When α-SrGe(PO₄)₂ is calculated with r²SCAN, the elastic constant (C46) is 5.2 GPa. We ran r²SCAN on RhAg₂Zn₅ [No. 139] and found that its width of hyperbolic range is 0.00 eV and its mean interband ε2 from 800 to 2500 nm is 30. We ran r²SCAN on Ti₆CoS₂ [No. 189] and found that its elastic constant (C11) is 276 GPa, its elastic constant (C12) is 102 GPa, its elastic constant (C13) is 101 GPa, its elastic constant (C33) is 259 GPa and its elastic constant (C44) is 99.5 GPa. We ran r2SCAN+rVV10 on Sr2Pd3BiSb4 [P-4m2] and found that its formation energy is -0.63 eV per atom.